Simulation summary

PhSH adsorbed on bare monoclinic WO3(001), molecular adsorbate, areal density 0.92 nm⁻² / rev-vdW-DF2//r²SCAN+rVV10 (remark: not checked against measurements) / energy of adsorption, negative when adsorption is favorable: -0.92 eV
amorphous In-Ga-Zn-O (In:Ga:Zn = 1:1:4), O atom (bonded to 2 In and 2 Zn; 2.95 Å from the defect) at an O vacancy (charge +2; the missing O was bonded to 1 In and 3 Zn; nearest metals Zn at 2.0 Å, Zn at 2.3 Å, In at 2.4 Å, Zn at 2.6 Å and Zn at 3.3 Å) / HSE06 on r²SCAN geometries (remark: such values missed their lab check; a learned potential made the glass; the sign means little, as η is near 1) / ¹⁷O C_Q: 3.83 MHz
zinc blende SiGe, substitutional mercury impurity at the silicon site (Hg_Si), ordered alloy, ground-state structure in each charge state / r2SCAN (remark: not checked against measurements) / charge-state -2 relaxation volume, Fermi level pinned to the valence band edge: 11.3 Å3 / relaxation volume for q = -2, E_F at the CBM: 16.9 Å3 / rate of change of the formation energy with equibiaxial tensile strain in (001), charge -2, Fermi level at the top of the valence band: -77 meV/% / dE^f/dε under [110] uniaxial tension, charge state -2, E_F = E_V: -37 meV/%
free-standing Hf₀.₅Zr₀.₅O₂ slab (parent phase: monoclinic P21/c, orientation: (011), cation layers: 8), alternating Hf/Zr planes, under -1.5% in-plane biaxial strain, no adsorbates / r²SCAN+rVV10 (remark: not checked against measurements) / effective coordination number (ECoN) of cation layer 7 from the higher-vacuum-level surface: 6.1 / effective coordination number (ECoN) of cation layer 8 from the higher-vacuum-level surface: 5.1
clean (110)-oriented GaAs surface, C atom (bonded to 3 H and C) of intact adsorbed acetic acid, surface coverage 0.74 nm⁻² / PBEsol ΔSCF on r²SCAN+rVV10 geometries (remark: not checked against measurements) / ΔBE(C 1s) vs. C bonded to 3 H and C in AcOH(g): -0.82 eV
amorphous Ga2O3, O atom (neighbours Ga at 1.89 Å (which has 5 O), Ga at 1.90 Å (4 O), Ga at 1.93 Å (4 O); 3.84 Å from the defect) at an O vacancy (charge +2; the missing O was bonded to 3 Ga; nearest metals Ga at 1.7 Å, Ga at 2.0 Å, Ga at 2.0 Å, Ga at 3.0 Å and Ga at 3.5 Å), 1 eV broadening, energy scale calibrated to ZnO's measured peak / r²SCAN with a full core hole (remark: not checked against measurements; a learned potential made the glass; includes a lasting rearrangement of the glass) / maximum cross-section σ_max of the 1st of 3 O K-edge absorption peaks: 1.39 Mb / O K-edge XANES peak height (absolute cross section, 2nd of 3 peaks): 0.81 Mb / O K-edge XAS peak height (absolute cross section, 3rd of 3 peaks): 0.42 Mb
amorphous In-Ga-Zn-O (In:Ga:Zn = 2:2:1), O atom (bonded to 4 In; 2.64 Å from the defect) at interstitial H (charge +1; as a hydroxyl; nearest metals In at 2.3 Å, In at 2.6 Å, In at 2.7 Å, In at 2.7 Å and Ga at 3.0 Å) / r2SCAN (remark: not checked against measurements; a learned potential made the glass; includes a lasting rearrangement of the glass; without the cell's charged background, about 0.2 eV higher per unit of positive charge; with the core hole its sign may differ) / initial-state oxygen 1s core-electron binding energy minus its mean value in the film without defects: -0.13 eV / initial-state ΔBE(O 1s) vs. the same atom without the defect: -0.03 eV
cobalt atom replacing platinum in a free-standing 1T-PtS₂ monolayer / HSE06 (remark: such values missed their lab check) / acceptor ionization energy (1-/0): 1.22 eV / (1-/0) thermodynamic transition level below the conduction band edge: 1.47 eV / Fermi-level position of the 0/-1 charge-state transition, with the vacuum level as zero: -5.80 eV
a-SiO₂ with a surface OH coverage of 4.1 per nm², reaction SiMe3(NHSiMe3) → hmds* + H* (by N-H scission, opening one of the surface's Si-O bonds; SiMe3(NHSiMe3) = hexamethyldisilazane), 1.45 nm² supercell, gas pressure 10 Pa / transition-state theory on r²SCAN+rVV10 (remark: this method missed its lab check on sticking probabilities; one patch of a glass that a learned potential made; the adsorbed and transition states count from slightly different forms of the surface; the product can fall back, so it assumes a further step that takes 1 s; the slab has a lower form; with estimated vibrations) / log10(r_net / s⁻¹) per site at 150 °C, competing reactions neglected: -10.5 / log10(r_net / s⁻¹) per site at 250 °C, competing reactions neglected: -11.7 / log10(r_net / s⁻¹) per site at 350 °C, competing reactions neglected: -12.4 / log10(r_net / s⁻¹) per site at 450 °C, competing reactions neglected: -13.0
amorphous InZnO_x (In/Zn = 1/2), O atom (bonded to 1 In and 3 Zn; 3.37 Å from the defect) at an O vacancy (charge 0; the missing O was bonded to 2 In and 2 Zn; nearest metals In at 2.0 Å, Zn at 2.0 Å, Zn at 2.1 Å, In at 2.4 Å and Zn at 3.4 Å) / HSE06 on r²SCAN geometries (remark: such values missed their lab check; a learned potential made the glass; it may ionize in a larger cell) / ¹⁷O C_Q: 1.45 MHz
LuRu (Pm-3m) / LAK (remark: not checked against measurements) / Sharvin conductance per unit area through the (001) plane: 0.941 ×10¹⁵ S/m² / Sharvin conductance per unit area through the (110) plane: 1.05 ×10¹⁵ S/m² / Sharvin conductance per unit area through the (111) plane: 1.07 ×10¹⁵ S/m² / average Sharvin conductance per unit area over all plane orientations: 1.03 ×10¹⁵ S/m²
La/F co-substituted polar orthorhombic HfO₂, La at 6.25% of the cation sublattice and F at 3.12% of the anion sublattice, zero external stress, random alloy modelled by one Hf₃₀La₂O₆₂F₂ SQS / HSE06 (remark: not checked against measurements) / ε_∞ (mean): 4.34
wurtzite AlN with Sc on 33.3% of the cation sites, with the dopants confined to every second basal plane, stress-free, Al32Sc16N48 cell, single domain / r2SCAN / stiffness coefficient C11: 310 GPa / stiffness coefficient C12: 133 GPa / stiffness coefficient C13: 129 GPa / stiffness coefficient C33: 242 GPa / stiffness coefficient C44: 90 GPa
a Si dangling bond (backed by three N) near the interface of Si3N4 on the polar faces of GaN, 5.1 Å into the amorphous Si3N4 from interface 2, the N face, (000-1), of GaN against Si3N4, total charge 0, reaction: Si• + NH3 → Si-NH2 + H / r2SCAN (remark: one path at one site in one model; the bonds that change differ from those named; the released atom ends up bonded, not free; a carrier stays in the bands, so the reacting atoms have another charge; only H's modes are counted; not checked against measurements) / zero-point energy contribution to the forward reaction barrier for hydrogen (¹H): -0.159 eV / ΔE_ZPE‡ (forward, D): -0.113 eV / ΔE_ZPE,rev (H): -0.147 eV / ΔZPE of the reverse barrier with deuterium: -0.104 eV / reaction ZPE change, products minus reactants, with ¹H: -0.012 eV / ΔZPE of reaction for D: -0.009 eV
wurtzite GaN co-doped with Mg (16.7% of cation sites) and Hf (16.7% of cation sites), (0001) film, in-plane biaxial strain -2%, a single quasi-random Ga₃₂Mg₈Hf₈N₄₈ configuration / r²SCAN+rVV10 / density (ρ): 6.613 g cm⁻³ / effective polar phonon frequency for E ⊥ c: 552 cm⁻¹ / effective polar optical phonon frequency parallel to the c axis: 506 cm⁻¹
clean Ru(0001), reaction Ru(dmbd)(CO)3 → Ru(dmbd)(CO)3* (between the inhibitors; Ru(dmbd)(CO)3 = tricarbonyl(2,3-dimethylbutadiene)ruthenium) at a full inhibitor layer of acetylacetone (enol) (bound by Hacac → C5H7O2* + ½ H2; 2.5 per nm²), less one molecule per cell,, supercell area of 1.57 nm² / optB88-vdW//r²SCAN+rVV10 (remark: not checked against measurements; the top may be a constrained point on the way into the layer) / TS energy relative to separated reactants: -0.39 eV / activation barrier from the adsorbed state: 0.51 eV
interstitial C at the metastable form of the coincidence interface of Al3Sc(111) with N-terminated wurtzite AlN(000-1), solute coverage 1 atom per 1.16 nm², 4:13 coincidence cell, 13.9° rotation, AlN strained 3.2% and 3.2% / PBEsol (remark: the same calculation in r2SCAN missed its lab check; an idealized interface, with no sites tried inside the AlN; the clean interface may be only metastable; the conductor would break within itself first; the fracture surfaces are metastable) / change in Griffith work of interfacial separation per solute atom (Rice-Wang, negative if embrittling), solute on the Al₃Sc fracture surface: 0.08 eV
4H-SiC, boron–carbon defect pair (B_Si–Cᵢ), 4H polytype, charge state -1, point group Cs / HSE06 at r²SCAN's lattice / smallest bond length r(B–C) at the defect centre: 1.484 angstrom
initially clean MgO(100) with 8.5 adsorbed HF molecules per nm², cell area 1.41 nm² / HSE06//r²SCAN+rVV10 (remark: a rebuilt layer, which a real surface needn't reach) / energy of the highest occupied electronic state in the slab's upper half, with the vacuum level at zero: -6.38 eV / LUMO level of the upper half of the slab relative to vacuum: -0.93 eV
InGaZnO₄ in a low-density amorphous state at 5.24 g/cm³, O atom (bonded to 1 In and 3 Zn at 1.89 to 2.40 Å), quenched structure 3, no defects / HSE06 on r²SCAN geometries (remark: such values missed their lab check; a learned potential made the glass) / ¹⁷O C_Q: 2.82 MHz
diamond-cubic Ge (Fd3̄m), ruthenium on a lattice site (Ru_Ge), total spin moment of 0 μB in the 0 charge state and 1 μB in the -1 charge state / HISS (remark: this method missed its lab check) / acceptor ionization energy (1-/0): 0.86 eV / (1-/0) thermodynamic transition level below the conduction band edge: 0.21 eV
HF on NH₂/NH-covered amorphous Si₃N₄ (4.3 and 4.3 per nm², respectively), molecular adsorbate, areal density 0.86 nm⁻² / r²SCAN+rVV10 (remark: one small patch, and a learned potential made the glass; the surface is metastable, as it has a lower form) / shortest H-bond distance r(H···N), adsorbate F-H donor: 1.52 angstrom / largest F-H bond length change, adsorbed minus free molecule: 0.091 angstrom
diamond (C), nitrogen–carbon defect pair (N_C–Cᵢ), charge-state-specific ground-state geometry / r2SCAN / acceptor ionization energy (1-/0): 3.49 eV / pressure coefficient of the (0/-1) transition level relative to the valence band maximum: 1 meV/GPa / pressure coefficient of the depth of the (0/-1) charge transition level below the conduction band edge: 4 meV/GPa
hexagonal Ti (P6₃/mmc), substitutional Mg solute on the Ti site at the (0001) deformation fault (I2) / PBEsol on r²SCAN geometries (remark: not checked against measurements) / segregation energy at the site closest to the fault plane (negative = bound): -0.169 eV